DFT results

Crystal	Symmetry	Theory	Remark	net spin moment [μB per atom]
Mg₄PCl₅	C2/m, no. 12	r2SCAN+rVV10	-	0.00
Li₂SrMo₂N₄	R-3m, no. 166	r²SCAN	-	0.00
Mg3Hf2Pd3	P4mm	r²SCAN	-	0.00
ThTi2O6	C2/m	r²SCAN	-	0.00
LaCuPb	P6₃/mmc, no. 194	r²SCAN	-	0.00
NdThAl₄	P6/mmm, no. 191	r²SCAN	4f moments left out	0.00
LaTeF	P6₃/mmc, no. 194	r²SCAN	-	0.00
TbNiZn	Cmcm, no. 63	r²SCAN	4f moments left out	0.00
zircon-type NdVO₄	-	r²SCAN	4f moments left out	0.00
TlCu₅Se₃	P4/mmm, no. 123	r²SCAN	-	0.00
PbTa2O6	P-31m	r²SCAN	-	0.00
HfNAt	Pmmn, no. 59	r2SCAN+D4	-	0.00
RhB	Cmcm	r²SCAN	-	0.00
Ti₆CCl₁₂	R-3, no. 148	r2SCAN+rVV10	-	0.00
PbHfSe₃	Pnma, no. 62	r2SCAN+rVV10	-	0.00
Na₂Ti₂As₂H	I4/mmm, no. 139	r2SCAN+rVV10	-	0.00
Heusler Ru₂TaGa	Fm-3m, no. 225	r²SCAN	-	0.00
BaAgAs	P6₃/mmc, no. 194	GGA-PBE	-	0.00
PbHfO3	I4/m	r²SCAN	-	0.00
BePdF4	C2/c	r²SCAN	-	0.00
Ag₂HgOBr₂	Cmc2₁, no. 36	r2SCAN+rVV10	-	0.00
Ba₂Rh₅B₄	Fddd, no. 70	r²SCAN	-	0.00
Mn₄Ni₅Sb₄	P-43m, no. 215	r²SCAN	-	1.30
GaSbO4	I41md	r2SCAN+rVV10	-	0.00
LiInSiO₄ olivine	-	r2SCAN+rVV10	-	0.00
ThCr2Si2-type LaIr₂Si₂	-	r²SCAN	-	0.00
K₂Li₅Pt₁₀	Amm2, no. 38	GGA-PBE	-	0.00
YPt₃S₄	Pm-3n, no. 223	r2SCAN+rVV10	-	0.00
ReMn₂Ir₃	P4/mmm, no. 123	r²SCAN	-	0.00
CsCl-type ScMg	-	r²SCAN	the magnetic order is undecided	0.00
ordered Sr₀.₂₅Ca₀.₇₅O	Cmmm, no. 65	r2SCAN+rVV10	-	0.00
ErTaOs₂	P4/mmm, no. 123	GGA-PBEsol	4f moments left out	0.00